First-principles data

Within ωB97X-D3(BJ), gaseous AuCl(C2H4)⁺ (doublet, cation of: chloro(ethylene)gold) is found to have a Hirshfeld atomic charge of Au of 0.49 e, a Hirshfeld atomic charge of Cl of 0.21 e, a Hirshfeld group charge of the ethene (C2H4) moiety of 0.30 e, a Hirshfeld spin density on Au of 0.22, a Hirshfeld spin density on Cl of 0.78 and a Hirshfeld spin population on the ethylene ligand of 0.01.